At the DFT (LDA) level, hexagonal Mg2ZnO3 in P6_3mc shows an energy of formation of -2.57 eV per atom.

According to DFT-PBEsol, monoclinic HZO (HfZrO4) in P2_1/c has an energy relative to the R-3m structure of 6.41 meV/atom.

At the RPBE level, Sr2TiSnO6 in P4/mmm (on the lattice of Ba2TiSnO6) shows a calculated band gap of 2.21 eV.

At the DFT-PBEsol level, cubic GdAg3B in Pm-3m shows an energy of formation of 0.09 eV per atom.